Computed values

Q: What does ωB97M-V/SMD//B3LYP-D4 with no outer waters give for the [B(C₄H₄O₆)(OH)₂]⁻ anion in water (tetrahedral, singlet, ligand bound by 1 alcohol O and 1 carboxyl O, protonated at alcohol O and carboxyl O; ligand, in any protonation state: L-tartrate)?
A: The intrinsic atomic orbital charge on B is 0.90 e, the intrinsic atomic orbital charge on the L-tartrate ligand is -1.13 e, the mean intrinsic atomic orbital charge per hydroxide ligand is -0.38 e and the intrinsic atomic orbital charge on the most positive H is 0.403 e.

Q: What does rev-vdW-DF2 give for CH₃N(CH₂)NH₂* → CH₂N(CH₂)NH₂* + H* on Cu(111) (remark: this method missed its lab check)?
A: The activation barrier from the adsorbed reactant is 0.99 eV.

Task: estimate the ωB97M-V//ωB97X-D3(BJ) result for the gas-phase dissociative ionization e⁻ + InF3(py) → InF2(py) + F⁺ + 2 e⁻ (py: pyridine) (remark: not checked against measurements).
Answer: thermochemical threshold energy at 0 K 22.26 eV

Q: What does DFT (r2SCAN) give for an O atom (bonded to 2 In, 1 Ga and 1 Zn; 2.43 Å from the defect) at an O vacancy holding one H (charge +1; as H on metal; the missing O was bonded to 1 Ga and 2 Zn; nearest metals Ga at 1.8 Å, Zn at 2.0 Å, Zn at 2.3 Å, Zn at 2.9 Å and Zn at 3.2 Å) in amorphous multicomponent oxide with In, Ga and Zn cations in a mole ratio of 5:1:3 (remark: such values missed their lab check; a learned potential made the glass)?
A: The quadrupole coupling C_Q of ¹⁷O is -2.91 MHz and the field-gradient asymmetry η is 0.24.